hydroxylated α-cristobalite SiO₂(101) with 4.9 single silanols per nm², reaction O-Ru(C5H5)(CO)2* + H2O → O-Ru(OH)(CO)2* + CpH (co-reactant's ligand exchange; following O-H* + RuCpEt(CO)2 → O-Ru(C5H5)(CO)2* + C2H6; the grafted Ru is bonded to one O of the surface), 1.63 nm² cell by transition-state theory on ωB97M-V//r²SCAN+rVV10 (remark: r2SCAN+rVV10 missed its lab check on barriers; the products lie above the transition state) → log10(rate/s⁻¹) per free site from the gas at 1 Torr, 100 °C -18.4, log10(rate/s⁻¹) per free site from the gas at 1 Torr, 200 °C -14.1, log10(rate/s⁻¹) per free site from the gas at 1 Torr, 300 °C -11.3, log10(rate/s⁻¹) per free site from the gas at 1 Torr, 400 °C -9.3, log10[k(100 °C)/s⁻¹], starting from the adsorbed state -14.9, log10[k(200 °C)/s⁻¹], starting from the adsorbed state -9.0
a free-standing (111) film of 5 cation layers cut from polar orthorhombic (Pca21) Hf0.5Zr0.5O2, polar axis c, Hf and Zr in alternate planes, with 1 HF taken up on each face per 45 Å² cell by r²SCAN+rVV10 (remark: not checked against measurements) → interplanar spacing of cation planes 1 and 2, indexed from the surface the polarization points toward 2.904 angstrom, interplanar spacing of cation planes 2 and 3, indexed from the surface the polarization points toward 2.974 angstrom, interplanar spacing of cation planes 3 and 4, indexed from the surface the polarization points toward 2.975 angstrom, interplanar spacing of cation planes 4 and 5, indexed from the surface the polarization points toward 2.956 angstrom
a-In–Ga–Zn–O with cation ratio In:Ga:Zn = 5:1:3, O atom (bonded to 3 In and 1 Zn; 3.40 Å from the defect) at interstitial H (charge +1; as a hydroxyl; nearest metals In at 2.5 Å, In at 2.7 Å, Zn at 2.8 Å, In at 2.9 Å and In at 3.0 Å) by r2SCAN meta-GGA (remark: not checked against measurements; a learned potential made the glass; without the cell's charged background, about 0.2 eV higher per unit of positive charge; with the core hole its sign may differ) → initial-state O 1s core-level binding energy shift relative to the O average in the defect-free film 0.23 eV, initial-state ΔBE(O 1s) vs. the same atom without the defect 0.16 eV
SiBr₂I on Si-terminated NbSi₂(101̄2) by rev-vdW-DF2 → q_Bader(ads) -0.46 e, adsorption-induced work function change at a coverage of one adsorbate per 1.53 nm² 0.15 eV, highest adsorbate normal-mode frequency (harmonic approximation) 392 cm-1
gas-phase reaction Rh(allyl)(chd) + H2 → RhH(chd) + propene, chd: 1,3-cyclohexadiene by transition-state theory on ωB97M(2)//PBE0-D3(BJ) (remark: not checked against measurements; a lower saddle may have been missed; oxidative addition wasn't searched) → log10 of the pseudo-first-order rate constant in s⁻¹ at 100 Pa of co-reactant and 200 °C -15.7, log10 of the pseudo-first-order rate constant in s⁻¹ at 100 Pa of co-reactant and 300 °C -12.2, log10 of the pseudo-first-order rate constant in s⁻¹ at 100 Pa of co-reactant and 400 °C -9.8
scission of CH₃CHCH₂* into CH₃CHCH* and H* on the (011) face of PtSi terminated by Si (axes b < a < c) by rev-vdW-DF2 → length of the breaking C-H bond in the transition state 1.82 angstrom, imaginary frequency of the transition state (magnitude, rigid slab) 622 cm-1, transition-state net Bader charge of the adsorbate -1.14 e, ΔZPE‡ (forward) -0.15 eV
amorphous Ga-Zn-O with Ga:Zn = 1:5, Zn atom (bonded to 5 O at 1.97 to 2.38 Å), defect-free, quenched sample 2 by r²SCAN with semicore states (remark: such values missed their lab check; a learned potential made the glass) → ⁶⁷Zn NQCC (C_Q) -14.4 MHz
a-InGaZnO₄ obtained at a quenching rate of 270 K ps⁻¹, Ga atom (bonded to 4 O at 1.83 to 1.88 Å), defect-free, quenched sample 4 by LAK on r²SCAN geometries (remark: such values missed their lab check; a learned potential made the glass) → ⁷¹Ga quadrupolar coupling constant C_Q -17.7 MHz